When Hf replacing La in orthorhombic La2 O5 Sr2 in Cmce, No. 64 (1 in 8) is calculated with HSE06, the calculated largest energy gap near the Fermi level is 3.316 eV, the calculated energy of the lowest unoccupied state relative to the highest occupied state is 1.383 eV, the total spin magnetic moment of the cell is 1 μB and the largest local magnetic moment (spin contribution) is 0.294 μB.
When ScBi2SbSe6 in Cm is calculated with r2SCAN-L (remark: doubtful: it includes the strain energy of another functional's geometry), the formation energy from the elements is -0.73 eV per atom.
When a neutral vacant Ag site (13-fold site) in tetragonal Ag4 La3 Mg1 in P4/mmm, No. 123 (32-atom cell) is calculated with GGA-PBEsol, the D(E) averaged from about 0.4 eV below to about 0.4 eV above E$_F$ is 0.922 states/eV per atom.
When a (10-10) film of Ag5Al (about 9 Å thick ({11-20} on the underlying hexagonal axes), with Au for the outermost Ag) is calculated with GGA-PBEsol, the D(E) averaged from about 0.2 eV below to about 0.2 eV above E$_F$ is 0.341 states/eV per atom.
When a neutral Ca-on-Mg antisite defect in tetragonal Bi2 Ca1 Mg1 Rb2 in P$\bar{4}$m2, No. 115 (24-atom cell) is calculated with SCAN+rVV10, the calculated largest energy gap near the Fermi level is 0.869 eV and the calculated energy of the lowest unoccupied state relative to the highest occupied state is 0.869 eV.
We ran r2SCAN+D4 on a free-standing 2D crystal of hexagonal Se1 Te2 in P6$_3$mc, No. 186 (2 layers) and found that its average electron effective mass is 0.10 m_0.
When Sc4ZrRh5 in P4/mmm is calculated with r²SCAN (remark: doubtful), the D(E) averaged from about 0.2 eV below to about 0.2 eV above E$_F$ is 0.455 states/eV per atom.
We ran HSE06 on a neutral vacant Ta site in cubic Ir1 Ru1 Sc1 Ta1 in F$\bar{4}$3m, No. 216 (32-atom cell, from the pure elements) (remark: doubtful: it includes the strain energy of another functional's geometry) and found that its ΔE$_f$ is 0.19 eV.
When Si replacing Mn in C38-type MnAlGe (1 in 8) is calculated with r²SCAN, the D(E) averaged from about 0.4 eV below to about 0.4 eV above E$_F$ is 0.305 states/eV per atom, the spin polarization P close to the Fermi level is 23.44 %, the total spin magnetic moment of the cell is 17.96 μB and the largest local magnetic moment (spin contribution) is 3.048 μB.
We ran HSE06 on a free-standing 2D crystal of monoclinic Cl3 Co1 in C2/m, No. 12 (1 layer) and found that its ionization potential (IP) is 8.31 eV.
We ran rVV10 on a free-standing 2D crystal of rhombohedral Pt1 Se2 in R$\bar{3}$m, No. 166 (1 layer) and found that its formation energy from the elements is -0.22 eV per atom.
We ran GGA-PBEsol on the (100) surface plane of monoclinic Cu6 Mn1 Pt2 in C2/m, No. 12 (5.3 Å film) (remark: not the ground state) and found that its work function is 4.40 eV.